Simulation summary

A (11-20) slab of Co1 Ge2 Pd1 Si2 (No. 160) (4.0 Å thick layer) was studied in HSE06, where its computed band gap equals 0.00 eV. Br2 Cl4 Rb2 Ru1 (No. 139) was studied in r2SCAN+SOC (remark: doubtful: the run may have ended in a false, metastable or unconverged electronic or spin state), where its density of states within about 0.2 eV of the Fermi level equals 0.435 states/eV per atom. A (100) slab of Hf2 Pd1 Si2 (No. 12) (8.9 Å thick layer) was studied in HSE06, where its density of states within about 0.2 eV of the Fermi level equals 0.340 states/eV per atom. A neutral N vacancy (site 4 of 8) in SnSi5N8 (Pm) (28-atom cell, from the pure elements) was studied in LDA (remark: doubtful: it includes the strain energy of another functional's geometry), where its formation energy equals 2.12 eV.